With HISS, we obtain for As on Ga's site with added H near the interface of Al2O3 on cation-terminated In0.5Ga0.5As(001) (3.1 Å deep in In0.5Ga0.5As, from interface 1 at its cation-terminated top (001) face bordering Al2O3) (remark: one site in one model; one charge is only metastable; the passivant doesn't stay bonded at the defect; its depth differs with its charge; the same calculation in HSE06 missed its lab check) an Et − Ev (+1/0), In0.5Ga0.5As of 1.08 eV and an Et − Ev (+1/-1), In0.5Ga0.5As of 1.00 eV.